bare Ru(0001), reaction HfCpCl3 → C5H4Cl3Hf* + H* (by C-H scission; HfCpCl3 = trichloro(cyclopentadienyl)hafnium) at a full inhibitor layer of aniline (bound by aniline → C6H6N* + ½ H2; 1.9 per nm²), 1.57 nm² cell
functional: r²SCAN+rVV10
transition-state C–H distance (reacting atoms): 1.37 Å
transition-state H–Ru distance (reacting atoms): 1.70 Å
transition-state C–Ru distance (reacting atoms): 2.16 Å

reaction Cu(iPr-amd)* → Cu(CH3CH(CH2)NC(CH3)NCH(CH3)CH3)* + H* on Al-terminated θ-CuAl2(001) precovered with 15.9 Al per nm², 1.83 nm² cell, iPr-amd: N,N'-diisopropylacetamidinate
functional: rev-vdW-DF2
remark: this method missed its lab check on clean surfaces' barriers
intrinsic activation energy of the surface step, from the adsorbed reactant: 1.99 eV
apparent activation energy relative to the gas-phase reactant: -2.63 eV

(101)-oriented α-cristobalite SiO2 with a single-silanol surface concentration of 4.9 × 10¹⁴ cm⁻², F atom (in C2H5F4W; bonded to W; accepting an H bond from O; one of 3 alike) of the adsorbed product of the step O-WF5* + BEt3 → O-WEtF4* + BEt2F (earlier: WF6 binds at O-H and loses F as HF), areal coverage of 0.61 per square nanometer
functional: r²SCAN ΔSCF on r²SCAN+rVV10 geometries
remark: its lab check passed, but had no case like this; the product may have lower forms
E_B(F 1s) (adsorbate-free surface E_vac = 0, calibrated to one experimental line): 691.33 eV

trisilylamine adsorbed on Si(100)-(2×1), with one H on each dimer atom, molecular adsorption, coverage 0.85 nm⁻²
functional: RPBE-D3//r²SCAN+rVV10
remark: not checked against measurements
electronic adsorption energy ΔE_ads, exothermic negative: -0.40 eV

clean W(100), one impact of a neutral 15 eV He atom, 0° off-normal, 0 K slab, initial line of flight 1.27 Å from W in the top layer and 1.01 Å from W at z = 1.5 Å, depth z positive into the slab from the outermost host atom
functional: r²SCAN molecular dynamics
remark: one trajectory, not a mean
potential energy gained by the system at time 17.3 fs: 13.43 eV
potential energy gained by the system at time 23.8 fs: 2.30 eV
potential energy gained by the system at time 29.1 fs: 0.53 eV
potential energy gained by the system at time 31.6 fs: 0.34 eV
potential energy gained by the system at time 36.7 fs: 0.37 eV
potential energy gained by the system at time 81.7 fs: 0.84 eV

InAs (F-43m), Sc on In's site at the intrinsic stacking fault on (111), charge 0
functional: PBEsol on rescaled r²SCAN geometries (VASP)
remark: not checked against measurements
segregation energy at the site closest to the fault plane (negative = bound): -0.078 eV

B adatom overlayer on Mo(110), slab cell with a surface area of 1.12 nm²
functional: rev-vdW-DF2
work function at a coverage of 22.3 per nm²: 5.88 eV
q_Bader per adsorbate (average, 22.3 nm⁻²): -0.28 e
work function at a coverage of 23.2 per nm²: 5.95 eV
q_Bader per adsorbate (average, 23.2 nm⁻²): -0.27 e

polar orthorhombic HfO2 (#29), As interstitial
functional: r²SCAN with HSE06 band edges
remark: a lower state may be missing; the guest may have taken a host atom's site; the host's gap may be too narrow
ε(-3/-1) − E_v: 3.92 eV
E_c − ε(-3/-1): 2.16 eV

Zr5Sn3Se (P63/mcm), r2SCAN structure
functional: PBEsol
G/A (ballistic) across (0001): 0.291 ×10¹⁵ S/m²
G/A (ballistic) across (10-10): 0.177 ×10¹⁵ S/m²
G/A (ballistic) across (11-20): 0.181 ×10¹⁵ S/m²
G/A (ballistic) across (10-11): 0.260 ×10¹⁵ S/m²

gaseous Mo(NMe2), name: (dimethylamido)molybdenum
functional: B2GP-PLYP-D3(BJ)//ωB97X-D3(BJ)
remark: not checked against measurements; spin-contaminated
IE_v: 6.26 eV
AEA: 0.51 eV
anion vertical detachment energy: 0.52 eV

monoclinic Ga2O3, Ga vacancy, Ga site in a shell of 4 O, mean radius 1.84 Å, charge states 0 and -1 with net moments of 1 μB and 2 μB respectively, the 0 state being metastable
functional: r2SCAN
remark: one charge is never the lowest (negative U); may be a broken-symmetry spin state; from an extrapolated curve; such barriers missed their lab check, and real ones can be far lower
Marcus-theory energy barrier to electron capture, initial charge 0: 0.86 eV

Fe(NO)2(g) dissociating to Fe(NO)(g) and NO(g)
functional: r²SCAN-D4//ωB97X-D3(BJ)
remark: not checked against measurements; a ground state's spin is unsure
bond cleavage energy at 0 K: 2.82 eV

the product complex of the gas-phase reaction RuO4 + Si(OSiH3)3 → RuO3 + Si(O)(OSiH3)3, doublet; second reactant: a molecular model of an E′ centre, which is a threefold Si with an unpaired electron; surface modeled: silica
functional: ωB97M-V//ωB97X-D3(BJ)
remark: not checked against measurements
relative enthalpy at 298 K (vs. separated reactants): -428.3 kJ/mol

interfacial Ru at coincident Cu(111)/3C-SiC(-1-1-1) (C-terminated), solute occupying the most compressed Cu site, one per 0.72 nm², surface cells matched 13:9, rotated by 13.9°, SiC strained -1.4% and -1.4%
functional: r2SCAN
remark: not checked against measurements; an idealized interface, with no sites tried inside the SiC
solute binding energy relative to a substitutional site in bulk Cu, negative if bound: 0.18 eV

H-covered Ge(001)-2×1, reaction SiH4(g) + H* → SiH3* + H2(g) (exchange with a surface group; the molecule's Si atom gives one of its own H atoms to the leaving group, and takes the surface's) at a surface Ge atom, 2.56 nm² cell
functional: ωB97M-V//r²SCAN+rVV10
remark: not checked against measurements
surface reaction barrier from the adsorbed reactant, E_act: 2.57 eV
E_TS relative to separated reactants: 2.30 eV
activation energy of the reverse reaction starting from the adsorbed products: 2.58 eV
energetic span δE, max(E_j − E_i) with state j after state i, desorption included: 2.57 eV

clean (010)-oriented NiSi surface (Pnma convention, b shorter than a and c), C atom (bonded to 3 H and C) of intact adsorbed HNEtMe, areal coverage of 0.89 per square nanometer
functional: RPBE ΔSCF on r²SCAN+rVV10 geometries
remark: not checked against measurements; the thin slab distorts; the surface is metastable, as it has a lower form; the hole is probably overscreened in this small cell
core-level C 1s binding-energy shift (relative to C bonded to 3 H and C in gaseous HNEtMe, after adding the adsorbate-free surface's work function): -0.15 eV